La2HfTiO7 (Imma); r²SCAN; average distance between Hf and its 6 nearest neighbours 2.080 Å
ordered Ge0.25Si0.75 (P3m1), point defect V_{Ge}^0 (site 4 of 4), supercell of 48 atoms; r²SCAN (remark: doubtful: the moment doesn't fit the electron count, so bands are partly filled on this k-mesh); theoretical energy gap between occupied and unoccupied states 0.000 eV
ZrN, (10-10) film, ca. 8 Å thick, outermost zirconium exchanged for molybdenum; PBEsol; mean nearest-neighbour distance 2.176 Å; z_max − z_min of the atomic positions 6.436 Å; separation between a replacement atom and the closest atom in the rest of the thin film 2.108 Å
YLuSe2F2 (R-3m), (11-20)-oriented surface, 8.1 Å thick film; PBE; mean nearest-neighbour distance 2.448 Å; z_max − z_min of the slab's atomic positions 6.503 Å; min. internuclear distance 2.187 Å
zinc blende GaAs (F-43m); HSE06; theoretical E_g (direct) 1.288 eV [experimental value: band gap = 1.4 eV (300 K)]
TiNb2AlC2 (P3m1), point defect V_{Al}^0 (next to 6 Al, 3 Nb and 3 Ti), pure-element reservoirs, 48-atom supercell; PET-MAD-S 1.6 (machine-learned potential); defect formation enthalpy ΔH_f 3.07 eV
ZrTiO4 (Pc), (010) surface, 9.8 Å film; LDA; electron affinity (EA) 4.29 eV
ordered W0.25Mo0.75Te2 (Pmm2); rVV10; a-axis lattice constant 3.599 Å; unit-cell parameter b 14.23 Å; length of lattice vector c 6.234 Å